- Sn4S2SeTe (space group Pm), -1% biaxial strain in the (001) plane: HSE06@PBE calculated VBM–CBM gap 0.60 eV
- Mn3Co3Sn2 (space group P-4m2), -2.4% biaxial strain in the (001) plane, other dimensions held: GGA-PBEsol calculated VBM–CBM gap 0.00 eV
- tetragonal Zn<sub>5</sub>S<sub>4</sub>Se (space group I-4m2): r²SCAN+D3(BJ) calculated VBM–CBM gap 2.51 eV
- cubic double perovskite AlSr<sub>2</sub>SbO<sub>6</sub>: GW (G0W0 from PBE) calculated VBM–CBM gap 3.85 eV
- Sr2AlNbO6 (space group P4/mmm): TPSS calculated VBM–CBM gap 0.53 eV
- rhombohedral TiBeCTe (space group R3m): LDA calculated VBM–CBM gap 0.00 eV
- HfTaC2 (space group Cm), -3% biaxial strain in the (001) plane, other dimensions held: r²SCAN calculated VBM–CBM gap 0.00 eV
- tetragonal Ti<sub>4</sub>YCa<sub>2</sub>LiO<sub>12</sub> (space group I4/mmm), under an applied pressure of 4 GPa: B3LYP calculated VBM–CBM gap 3.81 eV
- monoclinic In<sub>3</sub>Al<sub>3</sub>As<sub>3</sub>Bi<sub>2</sub>Sb (space group Cm), at the lattice parameters of Ga<sub>3</sub>Al<sub>3</sub>As<sub>3</sub>Bi<sub>2</sub>Sb: GGA-PBE calculated VBM–CBM gap 0.00 eV
- rhombohedral aluminum gallium magnesium oxide AlGaMgO<sub>4</sub> (space group R3m), under an applied pressure of 6 GPa: GGA-PBEsol calculated VBM–CBM gap 3.16 eV
- SrPd2AsSb (space group I4mm): LDA calculated VBM–CBM gap 0.00 eV
- Li2HgSi2O6 (space group R-3): HSE06@PBE calculated VBM–CBM gap 3.13 eV
- cubic aluminum gallium antimonide Al<sub>3</sub>GaSb<sub>4</sub> (space group P-43m): HSE06@PBE calculated VBM–CBM gap 1.03 eV
- trigonal gallium aluminum antimonide GaAlSb<sub>2</sub> (space group P3m1): r²SCAN calculated VBM–CBM gap 0.56 eV
- tetragonal lead calcium titanium oxide PbCaTi<sub>2</sub>O<sub>6</sub> (space group P4/mmm), under an applied pressure of 4.5 GPa: LDA (VWN) calculated VBM–CBM gap 1.91 eV
- orthorhombic MoPAs (space group Cmc2<sub>1</sub>), +2.4% axial strain in the [100] direction: GGA-PBE calculated VBM–CBM gap 0.00 eV